Computed values

crystal  space group  method  remark  result
PbLi2P2O7  R32  DFT (r2SCAN)  -  n-type DOS effective mass 4.1 m0; CB effective density of states at room temperature 2.1e+20 per cm³; energy offset of the second conduction band from the first 0.64 eV; hole mass 3.3 m0; valence-band density-of-states effective mass 3.2 m0; effective density of states in the valence band at room temperature 1.4e+20 per cm³
La2YAuTe5  Cmc21  r²SCAN+rVV10  -  energy above the hull (EAH) 30 meV atom⁻¹; cohesion energy 4.75 eV atom⁻¹; density 7.20 g cm⁻³; formation enthalpy with spin-orbit coupling -1.504 eV atom⁻¹
Ba3PtAu intermetallic  C2/m  DFT (r2SCAN)  -  minimum Ba–Pt interatomic distance 3.19 angstrom; minimum Ba–Au interatomic distance 3.35 angstrom
ZnFeO2F5  Imma  r²SCAN+U  -  n-type DOS effective mass 11 m0; CB effective density of states at room temperature 9.2e+20 per cm³; ΔE to next CB (same spin) 0.00 eV; energy separation to the opposite-spin conduction band minimum 0.33 eV; hole mass 43 m0; valence-band density-of-states effective mass 18 m0
iron tin bromide (Fe2SnBr8)  C2/m  r²SCAN+U+rVV10 shifted to the HSE06 gap  -  n∞ 2.15; ε∞ 4.60; n at 589 nm 2.60; Δn (long-wavelength limit) 0.275; birefringence Δn at 589 nm 0.872; threshold energy for direct absorption of 1 per micrometer 1.91 eV
cesium manganese chloride (Cs3Mn2Cl7)  I4/mmm  r²SCAN+U+rVV10  -  minimum Mn–Cl interatomic distance 2.51 angstrom; minimum Cs–Cl interatomic distance 3.46 angstrom
FeLuTeO6  P-31c  hybrid DFT (HSE06)  -  theoretical bandgap 3.89 eV
MoMgPoO6  P21212  r²SCAN+rVV10  -  mean Bader atomic volume of magnesium 4.9 Å^3; mean Bader atomic volume of molybdenum 9.9 Å^3; mean Bader atomic volume of polonium 16.6 Å^3; mean Bader atomic volume of oxygen 14.4 Å^3
TiW  P21/m  DFT (r2SCAN)  -  shortest W–W bond length 2.68 angstrom; minimum Ti–W interatomic distance 2.69 angstrom
Ca2Co(CN)2  Ibam  DFT (r2SCAN)  -  ħω_p 1.85 eV; rms Fermi velocity ⟨v_F²⟩^(1/2) 2.67 ×10⁵ m/s; resistivity–mean free path product (ρλ) 41.3 ×10⁻¹⁶ Ω m²; ħω_p,min 0.86 eV; maximum plasma frequency 2.23 eV; ρλ product along the best axis 29.3 ×10⁻¹⁶ Ω m²
Mg2Cu2Ga3  C2/m  DFT (r2SCAN)  -  principal component of the electric field gradient at the magnesium site -0.72 ×10²¹ V/m²; EFG asymmetry parameter η at the Mg site 0.00; absolute value of the nuclear quadrupole coupling constant of magnesium 3.49 MHz; highest Mg NQR frequency 1.05 MHz; principal component of the electric field gradient at the copper site 1.74 ×10²¹ V/m²; EFG asymmetry parameter η at the Cu site 0.46
Ta8VC4S8  R-3m  DFT (r2SCAN)  -  mean Bader atomic volume of tantalum 11.5 Å^3; mean Bader atomic volume of vanadium 10.7 Å^3; mean Bader atomic volume of carbon 11.9 Å^3; mean Bader atomic volume of sulfur 22.2 Å^3
ZrRh5In4  P4/mmm  DFT (r2SCAN)  -  bare intraband plasma frequency ħω_p 3.66 eV; minimum unscreened plasma energy over polarizations 2.64 eV; lowest bulk plasmon energy 12.46 eV; solar-weighted absorptance of an optically thick sample 48 %; light transmittance τv of a 10 nm layer 30 %; width of the hyperbolic region 0.00 eV
Sc2PS  R-3m  DFT (r2SCAN)  -  g(EF) 0.37 per eV per atom
molybdenum technetium selenide (Mo2TcSe4)  P-1  DFT (r2SCAN)  -  ρλ along the worst axis 867 ×10⁻¹⁶ Ω m²
C16H14N2OS  P21  r²SCAN+rVV10  -  modulus of elasticity in shear 5.3 GPa; elastic modulus (E) 13.8 GPa; ν 0.30; density 1.41 g cm⁻³; hydrostatic bulk modulus 11.7 GPa; universal elastic anisotropy index 1.4
samarium gold antimonide (Sm3Au3Sb4)  I-43d  r²SCAN+rVV10  -  n-type DOS effective mass 0.44 m0; CB effective density of states at room temperature 7.3e+18 per cm³; energy offset of the second conduction band from the first 0.00 eV; hole mass 1.3 m0; valence-band density-of-states effective mass 7.3 m0; effective density of states in the valence band at room temperature 5e+20 per cm³
barium strontium calcium telluride (Ba3Sr2CaTe6)  C2/m  r²SCAN+rVV10  -  C44 35.3 GPa; C55 17.6 GPa; C66 15.3 GPa; C15 8.9 GPa; C25 -5.0 GPa; C35 -4.6 GPa
lanthanum iron rhodium germanide (La2FeRhGe4)  Amm2  DFT (r2SCAN)  -  log-log slope of magnetic moment versus volume 0.63; hydrostatic bulk modulus 93.6 GPa
MnFe2Pt9 intermetallic  P4/mmm  DFT (r2SCAN)  -  bulk modulus B 241 GPa
praseodymium gadolinium vanadium oxide (PrGdV2O8)  I-4m2  r²SCAN shifted to the HSE06 gap  4f levels left out  threshold energy for direct absorption of 1 per micrometer 4.79 eV; theoretical absorption onset relative to the band gap 0.30 eV; threshold energy for direct absorption of 10 per micrometer 5.21 eV; direct-transition absorption coefficient α(589 nm) 0.00 per μm; theoretical maximum power conversion efficiency of a 0.5 μm thick solar cell from direct absorption 0.0 %
neodymium copper germanide (NdCu2Ge2)  I4/mmm  DFT (r2SCAN)  -  principal component of the electric field gradient at the copper site -1.05 ×10²¹ V/m²; EFG asymmetry parameter η at the Cu site 0.00; absolute value of the nuclear quadrupole coupling constant of copper 5.59 MHz; highest Cu NQR frequency 2.80 MHz; principal component of the electric field gradient at the germanium site 6.72 ×10²¹ V/m²; EFG asymmetry parameter η at the Ge site 0.00
sodium iron chloride (Na2FeCl4)  Pbam  r²SCAN+U  -  energy above the hull (EAH) 4 meV atom⁻¹; density 2.63 g cm⁻³
CaLa14Al intermetallic  P4/mmm  DFT (r2SCAN)  metallic, and in good metals electrons carry most of the heat  Pugh ratio (K/G) 1.48; vl 2.76 km/s; shear wave velocity 1.65 km/s; Debye velocity 1.82 km/s; Debye temperature (ΘD) 164 K; κph,min 0.31 W m⁻¹ K⁻¹
gadolinium yttrium vanadium oxide (GdYV2O8)  I-4m2  DFT (r2SCAN)  -  principal component of the electric field gradient at the gadolinium site 7.63 ×10²¹ V/m²; EFG asymmetry parameter η at the Gd site 0.00; absolute value of the nuclear quadrupole coupling constant of gadolinium 234 MHz; highest Gd NQR frequency 117 MHz; principal component of the electric field gradient at the yttrium site 3.21 ×10²¹ V/m²; EFG asymmetry parameter η at the Y site 0.00
AgCrO4  P21/c  hybrid DFT (HSE06)  -  theoretical direct band gap 1.56 eV
calcium nickel phosphide (Ca3Ni6P5)  Pmmn  DFT (r2SCAN)  -  average QTAIM charge of Ca 1.37 e; average QTAIM charge of Ni 0.00 e; average QTAIM charge of P -0.83 e
GaTeS3  P21/c  r²SCAN+rVV10  -  effective mass of holes in the [101] direction 0.092 m0; b-axis hole effective mass 2.8 m0; effective mass of holes in the [10−1] direction 5.9 m0
Ba2MgIn2Bi4 intermetallic  C2/m  r²SCAN+rVV10  metallic, and in good metals electrons carry most of the heat  Pugh ratio (K/G) 2.23; vl 2.65 km/s; shear wave velocity 1.40 km/s; Debye velocity 1.57 km/s; Debye temperature (ΘD) 145 K; κph,min 0.29 W m⁻¹ K⁻¹
Mg2Ir2Al3 intermetallic  C2/m  DFT (r2SCAN)  -  N(EF) with SOC 0.39 per eV per atom; cohesion energy calculated with SO coupling 4.49 eV atom⁻¹
LaAgAl2Si  Imm2  DFT (r2SCAN)  -  average QTAIM charge of La 1.40 e; average QTAIM charge of Ag -1.05 e; average QTAIM charge of Al 0.71 e; average QTAIM charge of Si -1.78 e
Ca3AuZn8 intermetallic  R3m  DFT (r2SCAN)  -  N(EF) with SOC 0.37 per eV per atom